DFT results

crystal, symmetry, theory, result, expt.
cubic AlMn, Pm3̄m, OFR2, density of electronic states g(E) within roughly 0.2 eV on either side of the Fermi level 0.953 states/eV per atom; average v_F 2.787 10⁵ m/s; spin polarization near the Fermi level -81.48 %; highest spin moment of any atom 1.931 Bohr magnetons, "AlMn (τ, P4/mmm): ordered moment 1.94 μB (for Mn)"
TiNb4, I4/m, LDA, density of electronic states g(E) within roughly 0.2 eV on either side of the Fermi level 1.552 states/eV per atom, -
rhombohedral CuK₄RbSb₂, R3̄m, r2SCAN, formation energy from the elements -0.5 eV per atom, -
tetragonal CSe₂, P4₂/mnm, r2SCAN+D3(BJ), calculated minimum direct band gap 2.499 eV, -